Calculated properties

Task: estimate the r2SCAN result for Cu1 N1 Pd1 Sr2 (space group #123).
Answer: formation energy from the elements -0.50 eV atom⁻¹